{"compound": "interstitial O near the interface of SiO2 on Si0.75Ge0.25(001) strained to Si", "system": "0.1 Å into the Si0.75Ge0.25 from interface 1, bonded to 2 Si at charge 0, bonded to 2 Si at charge -2", "method": "HISS", "remark": "one site in one model; a metastable level in HSE06; its rebonding leaves an atom further out short of a bond; the same calculation in HSE06 missed its lab check", "transition level above valence band of Si0.75Ge0.25 (-1/-2) [eV]": 1.14}
{"compound": "Hf on Si's site near the interface of pseudomorphic Si0.75Ge0.25 on Si(001)", "system": "2.1 Å into the Si0.75Ge0.25 from interface 1, at a site bonded to 4 Si", "method": "HISS", "remark": "one site in one model; one charge is only metastable; includes a wider rearrangement of the stack", "transition level above valence band of Si0.75Ge0.25 (+2/0) [eV]": -0.32}